Computed values

Calculations on an Au_Pt center in Pt2In3 (No. 164) (sublattice concentration 1/18) with PET-MAD-S 1.6 (machine-learned potential) yield a substitution energy of 0.93 eV.

With DFT-HSE06, we obtain for a Ni_Ir center in Ir3Sn7 (No. 229) (sublattice concentration 1/12) a substitution energy of 1.56 eV.

With r2SCAN+rVV10, we obtain for Ge substituting for Al in AlTiNbO6 (Cc) (1 in 4) a substitution energy of 4.51 eV.

With SevenNet-l3i5 (machine-learned potential), we obtain for a Pt_Ru center in filled skutterudite LaRu4As12 (sublattice concentration 1/8) a substitution energy of -0.27 eV.

Calculations on an In_Zr center in ZrO2 (No. 29) (sublattice concentration 1/8) with DFT-r2SCAN yield a substitution energy of 8.08 eV.

With DFT-PBEsol, we obtain for a Pd_Cu center in NbMo4Pt2Cu (No. 115) (sublattice concentration 1/4) a substitution energy of -0.44 eV.

With DFT-PBEsol, we obtain for a Bi_Te center in RbK2TeH (No. 123) (sublattice concentration 1/8) a substitution energy of 2.57 eV.

Calculations on a Se_S center (site 1 of 3) in Cu2CdSiS4 (No. 31) (sublattice concentration 1/16) with DFT-HSE06 (remark: doubtful: it includes the strain energy of another functional's geometry) yield a substitution energy of 0.27 eV.